DFT results

Formula	Symmetry	System	experiment	Method	Remark	Result
rhombohedral chromium(III) chloride	-	-	-	r²SCAN+U+rVV10	-	layer exfoliation energy 13.0 meV Å⁻²
Tl2Ag2GeTe4	#72	-	-	the study of doping limits (r²SCAN, against HSE06's band edges)	-	n-type dopability limit below the conduction-band minimum (CBM) -0.43 eV
CsPrHgSe3	#63	-	density = 6.153 g/cm³ (orthorhombic, 153 K, calculated from X-ray cell)	HSE06+D3	-	crystallographic density Dx 6.31 g/cm3; ΔE vs. competing phases -4 meV/atom
LiNdTi2O6	#26	-	-	DFT-HSE06	4f levels left out	computed band gap 4.72 eV
Nb5Ir7	#25	-	-	DFT-r2SCAN	-	rigidity modulus 104 GPa; modulus of elasticity 277 GPa
HfZr4O	#15	(111) surface	-	r²SCAN+rVV10	-	surface energy 2.17 J/m²
Pd3Se4	#166	(0001) surface	-	vdW-DF-cx	-	surface energy 0.39 J/m²
SrAu2SnS4	#20	(001) surface	-	DFT-r2SCAN	-	surface energy 0.32 J/m²